Calculated properties

the reaction SiH3SiH2* → SiH3* + SiH2* on Mo(111); rev-vdW-DF2; silicon–silicon distance in the transition structure (bond being broken) 2.65 Å; magnitude of the TS imaginary frequency with the slab atoms held fixed 143 1/cm; Q_ads^TS (Bader, net) -0.71 e; ZPE correction to Ea,fwd -0.04 eV
the reaction Si3H8* → SiH3SiH2* + SiH3* on Mo/Si-terminated tetragonal MoSi2(110); rev-vdW-DF2 (remark: it probably has a faster way to split); silicon–silicon distance in the transition structure (bond being broken) 3.35 Å; magnitude of the TS imaginary frequency with the slab atoms held fixed 28 1/cm; Q_ads^TS (Bader, net) -0.59 e; ZPE correction to Ea,fwd 0.01 eV
SiH3SiH2SiH2 dissociation into SiH2SiH2 and SiH3 on the Si-terminated (011) surface of MnP-type RhSi (lattice axes b < a < c); rev-vdW-DF2; silicon–silicon distance in the transition structure (bond being broken) 2.88 Å; magnitude of the TS imaginary frequency with the slab atoms held fixed 227 1/cm; Q_ads^TS (Bader, net) 0.37 e; ZPE correction to Ea,fwd -0.03 eV
splitting of SiH3SiHSiH3* into SiH3SiH* and SiH3* on the Mo3Si(110) surface with silicon as the outermost layer; rev-vdW-DF2; silicon–silicon distance in the transition structure (bond being broken) 3.29 Å; magnitude of the TS imaginary frequency with the slab atoms held fixed 105 1/cm; Q_ads^TS (Bader, net) -0.32 e; ZPE correction to Ea,fwd -0.02 eV
splitting of SiH3SiH2* into SiH3* and SiH2* on the Mo5Si3(110) surface with silicon as the outermost layer; rev-vdW-DF2; silicon–silicon distance in the transition structure (bond being broken) 3.86 Å; magnitude of the TS imaginary frequency with the slab atoms held fixed 101 1/cm; Q_ads^TS (Bader, net) -0.40 e; ZPE correction to Ea,fwd -0.03 eV
splitting of SiH3SiH2SiH2* into SiH2SiH2* and SiH3* on the TaSi2(10-12) surface with silicon as the outermost layer; rev-vdW-DF2; silicon–silicon distance in the transition structure (bond being broken) 2.67 Å; magnitude of the TS imaginary frequency with the slab atoms held fixed 69 1/cm; Q_ads^TS (Bader, net) -0.86 e; ZPE correction to Ea,fwd -0.03 eV
SiCl2SiCl3(ads) → SiCl3(ads) + SiCl2(ads) on C54-phase TiSi2(111) with Si termination; rev-vdW-DF2; silicon–silicon distance in the transition structure (bond being broken) 2.62 Å; magnitude of the TS imaginary frequency with the slab atoms held fixed 26 1/cm; Q_ads^TS (Bader, net) -0.62 e; ZPE correction to Ea,fwd -0.02 eV
dissociation step *SiH3SiH2 → *SiH3 + *SiH2 on the (111) facet of Cu; rev-vdW-DF2; silicon–silicon distance in the transition structure (bond being broken) 3.52 Å; magnitude of the TS imaginary frequency with the slab atoms held fixed 85 1/cm; Q_ads^TS (Bader, net) 0.06 e; ZPE correction to Ea,fwd -0.02 eV
splitting of SiCl2SiCl3* into SiCl3* and SiCl2* on the NbSi2(10-12) surface with silicon as the outermost layer; rev-vdW-DF2 (remark: the saddle has no imaginary mode on a rigid slab); silicon–silicon distance in the transition structure (bond being broken) 2.71 Å; Q_ads^TS (Bader, net) -0.61 e; ZPE correction to Ea,fwd -0.02 eV
SiH3SiH2* dissociation into SiH3* + SiH2* on the silicon-terminated (210) surface of TiSi (b < c < a setting); rev-vdW-DF2; silicon–silicon distance in the transition structure (bond being broken) 3.34 Å; magnitude of the TS imaginary frequency with the slab atoms held fixed 129 1/cm; Q_ads^TS (Bader, net) -0.53 e; ZPE correction to Ea,fwd -0.03 eV
SiSiSi(ads) → Si2(ads) + Si(ads) on the Ir(111) surface; rev-vdW-DF2 (remark: the barrier may be too low, as DFT didn't follow the whole path; a reactant or product has no intact minimum); silicon–silicon distance in the transition structure (bond being broken) 3.94 Å; magnitude of the TS imaginary frequency with the slab atoms held fixed 61 1/cm; Q_ads^TS (Bader, net) 2.37 e; ZPE correction to Ea,fwd -0.01 eV